Simulation summary

Q: What does HISS give for a Ge dangling bond (backed by two Si and one Ge) with added H near the interface of SiO2 on relaxed Si0.25Ge0.75(001) (d_int = 0.9 Å (in Si0.25Ge0.75, from interface #1)) (remark: one site in one model; shallow levels aren't counted; a lower structure may be missing)?
A: The stable charge across the gap of Si0.25Ge0.75 is 0.00 e.